Simulation summary

At the r2SCAN meta-GGA level, FeMn3Ni3 (R3m) shows a length of lattice vector a of 2.442 Å, a unit-cell parameter c of 42.08 Å, a crystallographic density D_x of 9.095 g/cm^3, a nearest-neighbor distance averaged over all atoms of 2.396 Å, a minimum distance from Fe to its nearest neighbors of 2.349 Å and a longest center-to-vertex distance in the Fe coordination polyhedron of 2.494 Å.